Relaxed structures from a DFT study of the aqueous cleavage of the Si-H bond of Si(SiH3)3-H (a cluster model of silicon) by water; no further explicit waters

They can include metastable forms and fragments. Learned potentials proposed many of the starting structures.

The reactants' complex (12 H, 1 O and 4 Si atoms, singlet), relaxed in B3LYP-D4 in a continuum of water:
17
pbc="F F F"
Si 1.98 -0.331 1.029
Si 0.594 1.103 -0.207
Si 0.113 0.154 -2.298
Si -1.397 1.513 0.964
H 1.308 2.396 -0.415
O -1.5 -2.826 0.439
H 2.271 0.235 2.373
H 1.309 -1.646 1.21
H 3.268 -0.559 0.321
H 1.365 -0.113 -3.056
H -0.74 1.067 -3.105
H -0.611 -1.13 -2.115
H -1.117 2.085 2.308
H -2.143 0.238 1.144
H -2.266 2.461 0.217
H -1.885 -1.953 0.613
H -0.549 -2.693 0.577

The products' complex (12 H, 1 O and 4 Si atoms, singlet), relaxed in B3LYP-D4 in a continuum of water:
17
pbc="F F F"
Si 1.255 -0.625 2.272
Si 0.017 0.087 0.408
Si 1.477 1.001 -1.198
Si -1.109 -1.751 -0.54
H -2.678 1.54 -1.63
O -1.06 1.241 0.986
H 1.995 0.51 2.885
H 2.235 -1.653 1.831
H 0.368 -1.225 3.305
H 0.731 1.472 -2.396
H 2.449 -0.041 -1.627
H 2.234 2.152 -0.637
H -2.026 -2.384 0.446
H -0.111 -2.765 -0.977
H -1.909 -1.338 -1.724
H -1.658 1.648 0.339
H -2.21 2.131 -1.742
